DFT results

[PBEsol+DMFT] molybdenum triselenide (space group #182): largest local d moment surviving at long times in the paramagnet = 0.152 μB, largest instantaneous d-electron local moment = 1.806 μB
[r²SCAN] SnZn₅Te₆ (space group #156): harmonic average of the effective mass of holes over crystal directions = 0.356 m0
[r²SCAN] Sr₆TaO₈ (space group #225), -2% biaxial strain in the (001) plane: N(E) within ~0.4 eV of EF = 0.309 states/eV per atom, total energy per atom referenced to zero strain = 8.287 meV/atom, average in-plane stress (σxx + σyy)/2 (tensile > 0) = -3.614 GPa
[TPSSh] RuAg₂O₂F₄ (space group #12), -2% biaxial strain in the (010) plane: calculated energy band gap = 1.59 eV
[PET-OMat-S (machine-learned potential)] Pd₂Ni₂Al (space group #139): atomic volume = 13.2 Å³ per atom
[r²SCAN] TaCoNi₂Si₅ (space group #44): mass density = 6.749 g/cm³, mean nearest-neighbour (NN) spacing = 2.337 Å, lattice parameter along the a axis = 3.841 Å, unit-cell edge length b = 3.850 Å, unit-cell parameter c = 16.56 Å, average of the 10 shortest interatomic distances from the Ta site = 2.613 Å
[r²SCAN] Ca₂Rh₃Pt (space group #166), at 2.5 GPa: lattice parameter along the a axis = 5.282 Å, unit-cell parameter c = 13.10 Å, mass density = 9.193 g/cm³, mean nearest-neighbour (NN) spacing = 2.797 Å, d_min(Pt–first shell) = 2.663 Å, d_max from Pt to its first coordination shell = 2.663 Å
[PBEsol] FePdSb (space group P4/nmm), spins parallel: lattice parameter along the a axis = 3.892 Å, unit-cell parameter c = 6.457 Å, mass density = 9.643 g/cm³, mean nearest-neighbour (NN) spacing = 2.694 Å
[PBEsol] Co₄SSe₂Te (space group #21): E_f = -0.18 eV/atom
[TASK] BeMg₃S₂Se₂ (space group #160): harmonic average of the effective mass of holes over crystal directions = 0.724 m0
[DD-RSH-CAM] post-aragonite CaCO3 (space group Pmmn), at 2 GPa: calculated energy band gap = 8.70 eV
[HISS] palladium monosilicide (space group #216): N(E) within ~0.2 eV of EF = 0.353 states/eV per atom, ⟨vF⟩ = 12.28 10⁵ m/s, energy relative to the Pnma phase = 663.3 meV/atom
[optPBE-vdW] Mg4SnSiO8 (space group P3m1): harmonic average of the effective mass of holes over crystal directions = 3.322 m0
[LDA] Cu₈Sn (space group #139): E_f = 0.04 eV/atom
[HSE06] CaMn₃SiGe₃O₁₂ (space group #148) (remark: not the ground state): maximum atom-resolved spin moment = 4.402 μB
[PBEsol] strontium yttrium ruthenate (space group #12): atomic volume = 13.5 Å³ per atom